First-principles data

[PBEsol] F diffusion along the Σ5 (001) twist grain boundary in bcc W (remark: the same calculation in r2SCAN missed its lab check): segregation energy from its most stable site in bulk W (negative if bound) = -2.93 eV